{"formula": "AgAu3O2", "sg": "R-3m", "xc": "AM05", "electron band mass [m_0]": 0.82}
{"formula": "B2 NiAl", "sg": "Pm-3m", "case": "+2.4% strain applied along the [001] axis", "xc": "PBEsol", "calculated band-gap energy [eV]": 0.00, "observed": "unstrained NiAl (CsCl structure, Pm-3m): band gap 0 eV (metallic, no gap)"}
{"formula": "HfS3", "case": "atomically thin sheet, in the TiS3 lattice", "xc": "LDA", "ionization potential [eV]": 5.50}
{"formula": "TaWSe4", "sg": "C2/m", "case": "+2% strain applied along the [001] axis", "xc": "PBE+D3(BJ)", "cell volume per atom [Å³ per atom]": 20.8}
{"formula": "diamond-cubic Ge", "sg": "Fd-3m", "xc": "rev-vdW-DF2", "empirical Vickers hardness estimate [GPa]": 6.046, "isotropic aggregate VP [km s⁻¹]": 4.742, "polycrystalline transverse sound velocity [km s⁻¹]": 2.819, "elastic Debye temperature θD [K]": 322.4, "observed": "Knoop hardness 800 kgf/mm² (diamond, 298 K), longitudinal speed of sound 5.18 km/s (293 K), transverse speed of sound 3.26 km/s, Debye temperature 360 K (3-layer polytype, calorimetric, fitted where Cm = half of 3R)"}
{"formula": "L12 TiPd3", "sg": "Pm-3m", "xc": "r2SCAN+SOC", "compression modulus [GPa]": 198}
{"formula": "ordered CdS0.375Se0.625", "sg": "R3m", "xc": "rev-vdW-DF2", "calculated Eg (direct) [eV]": 0.457}
{"formula": "Hf2ZrTiN4", "sg": "Cmmm", "xc": "PBE", "heat of formation [eV atom⁻¹]": -1.74}
{"formula": "Fe4Se3Te", "sg": "Pmm2", "case": "+2% biaxial strain in the (001) plane, other dimensions held", "xc": "PBEsol", "remark": "doubtful", "spin polarization ratio near the Fermi energy [%]": -38.02, "strain energy [meV atom⁻¹]": 6.885}
{"formula": "ZrTe2", "sg": "P-3m1", "case": "biaxially strained by +1% in the (0001) plane", "xc": "PBE+D3(BJ)", "a [angstrom]": 3.902, "lattice parameter c [angstrom]": 6.485, "theoretical density [g/cm^3]": 6.726, "average nearest-neighbour interatomic distance [angstrom]": 2.887, "min. Te–1NN distance [angstrom]": 2.887, "distance from Te to its farthest first-shell neighbor [angstrom]": 2.887, "observed": "unstrained ZrTe2 (CdI2 type, P-3m1): a = 3.95 Å; unstrained ZrTe2 (P-3m1): density 6.38 g/cm³"}
{"formula": "BPO4", "sg": "P1", "case": "biaxially strained by -1% in the (001) plane", "xc": "PET-MAD-S 1.6 (machine-learned potential)", "strain energy [meV atom⁻¹]": 1.053, "mean biaxial stress (tension positive) [GPa]": -1.710}
{"formula": "NaZnHBr2", "sg": "Pmmm", "case": "under 15 GPa pressure", "xc": "PBEsol", "cell volume per atom [Å³ per atom]": 15.4}
{"formula": "In2AgZn", "sg": "Fm-3m", "xc": "PET-OMAD-S (machine-learned potential)", "cell volume per atom [Å³ per atom]": 20.2}
{"formula": "B2 FeCo", "sg": "Pm-3m", "xc": "PBEsol", "total magnetic moment per atom [μB/atom]": 2.25, "observed": "saturation moment per atom 2.5 μB (ordered CsCl type, 298 K, atomically ordered, approximate value)"}
{"formula": "ordered Hf0.8Zr0.2Se2", "case": "atomically thin sheet", "xc": "LDA", "ionization potential [eV]": 5.81}
{"formula": "KTlAl2F8", "sg": "Cmmm", "case": "+2% biaxial strain in (001), no Poisson relaxation", "xc": "PBEsol", "electron band mass [m_0]": 0.77}